Calculated properties

| Crystal | Space group | System | Method | Remark | Ionization energy [eV] |
|---|---|---|---|---|---|
| rhombohedral ordered AlSe0.5S0.5 | R3m | sheet, 1-layer | LDA | - | 6.24 |
| CuPt-ordered Al0.5Ga0.5As(11-20) | - | 4.0 Å thick film | PBE | - | 5.40 |
| monoclinic hafnium dioxide(001) | P21/c | 7.8 Å thick film | r2SCAN | doubtful: the cells may differ in a second way, such as a distortion that only some of them made, so their differences needn't come from the stated change | 7.54 |
| PtSnSeS3 | - | sheet | PBE | - | 5.73 |
| trigonal GeSSe | P3m1 | sheet, 1-layer | r2SCAN+D3(BJ) | doubtful | 5.85 |
| rhombohedral AlInO3(11-20) | R3m | 8.1 Å thick film | PBEsol | - | 6.56 |
| beta-platinum diiodide(110) | P21/c | 10.3 Å thick film | HSE06@PBE | - | 5.73 |
| rhombohedral ZrSeTe | R3m | sheet, 2-layer stack | PBE | - | 5.48 |
| rhombohedral ordered ZnS0.5Se0.5(11-20) | R3m | 5.8 Å thick film | PBE+D3(BJ) | - | 5.78 |
| trigonal ZrSSe | P3m1 | sheet, 3-layer stack | PBE+D3(BJ) | doubtful | 5.77 |
| GaAlO3 | R3c | (11-20) surface, 4.9 Å film | HSE06@PBE | - | 8.13 |
| CdHgSSe | R3m | (11-20) surface, 8.5 Å film | PBE | - | 5.61 |